Crystal  Space group  Case  Functional  Surface energy [J/m2]  lab value
chalcopyrite silver aluminium selenide(211)  I-42d  -  r²SCAN  0.54  -
Al15Ti8IrO40  Pm  (101) surface  r²SCAN  1.03  -
tin(IV) selenite (Sn(SeO3)2)  P-3  (0001) surface plane  r2SCAN+rVV10  0.14  -
Bi4In4Sn(001)  I4/m  -  r2SCAN+rVV10  0.37  -
Pd3Cu21Ag2Au10  C2/m  (001) surface  GGA-PBEsol  0.98  -
C3IrTa4(0001)  P63/mmc  -  r²SCAN  2.50  -
orthorhombic barium fluoride(100)  Pnma  -  r²SCAN  0.49  BaF2 (phase not stated): surface energy 0.28 J/m² (78 K)
Bi2Cl5Lu3O5(001)  P21/m  -  r²SCAN  0.04  -
HoScRe3Os  P63mc  (11-23) surface  r²SCAN  2.69  -
Ga2MgNi(170)  Cmcm  spin-restricted  r2SCAN+rVV10  1.31  -
Ba2Hf3Nb4O15Sr2(011)  P21/c  -  r²SCAN  1.32  -
BaO12W6(3-1-24)  R-3  -  r²SCAN  1.04  -
TiTa3S6  Cmcm  (010) surface  r2SCAN+rVV10  1.33  -
Cu2O5Y2(001)  Pna21  -  r2SCAN+U+rVV10  1.34  -
tin(IV) sulfide (SnS2)  Pnma  (120) surface plane  r2SCAN+rVV10  0.48  -
CuTe4Tl2V(001)  Fddd  -  r2SCAN+rVV10  0.18  -